{"formula": "amorphous SnO2 network", "case": "reaction Sn-O + CH3OH → Sn-OCH3 + H-O of one molecule with one Sn-O bond, at one 1.92 Å bond picked for a low transition state, with the attacked Sn bonded to 6 O, and the leaving O to 2 Sn at an angle of 140° to the bond", "xc": "r2SCAN+rVV10", "remark": "a learned potential made the glass; other bonds change too; rough, as the saddle's unstable mode wasn't resolved; the attacked bond doesn't fully break", "zero-point correction to the transition-state energy (relative to the free gas and the empty glass) [eV]": 0.11}
{"formula": "Si(100)-(2×1) slab fully Cl-capped at the dimers, one Cl per dimer atom", "case": "etch step (*Si)2(*SiCl)SiCl + Cl(g) → (*Si)2SiCl2 + *SiCl• (Cl• breaking the Si-Si dimer bond; biaxially strained by -2%), 1.14 nm² cell", "xc": "r2SCAN+rVV10", "remark": "the saddle may be that of another motion; without the halogen atom's spin-orbit coupling", "zero-point correction to the transition-state energy (relative to the separated reactants) [eV]": 0.01}
{"formula": "amorphous Y2O3", "case": "reaction Y-O + H2 → Y-H + H-O of one molecule with one Y-O bond, at one 2.28 Å bond picked for a low product, with the attacked Y bonded to 6 O, and the leaving O to 4 Y at angles of 89°, 100° and 134° to the bond", "xc": "r2SCAN+rVV10", "remark": "a learned potential made the glass; other bonds change too; the attacked bond doesn't fully break", "zero-point correction to the transition-state energy (relative to the free gas and the empty glass) [eV]": 0.11, "zero-point correction to the reaction energy (from the free gas and the empty glass) [eV]": 0.22}
{"formula": "a-SiCN:H with 21 at.% H (modeled as Si46N32C26H28)", "case": "reaction Si-C + H2 → Si-H + H-C of one molecule with one Si-C bond, at one 2.09 Å bond picked for a low transition state, with the attacked Si bonded to 2 N and 2 C, and the leaving C to 1 H and 3 Si at angles of 101°, 111° and 129° to the bond", "xc": "r2SCAN+rVV10", "remark": "the glass is a bond-switching model; other bonds change too; this glass's gap and easiest reactions may be those of defects", "zero-point correction to the transition-state energy (relative to the free gas and the empty glass) [eV]": 0.15}